Simulation summary

triclinic C₁₀H₁₄O₄Pt in No. 2 / r²SCAN+D3(BJ)-ATM+SOC / calculated Eg^dir 2.608 eV